Calculated properties

Y2Ag2SeS3 (space group Cm) was studied in r2SCAN0, where its calculated band gap equals 3.88 eV.
SrMgZnSi2 (space group I-4m2) was studied in HSE12s, where its calculated band gap equals 0.00 eV.
ScGaN2 (space group P3m1) was studied in DD-r2SCANH, where its calculated band gap equals 3.63 eV.
Within B3PW91, CdGaSbTe (space group R3m) (+2.25% equibiaxial strain in (0001), other strain components zero) is found to have a calculated band gap of 0.54 eV.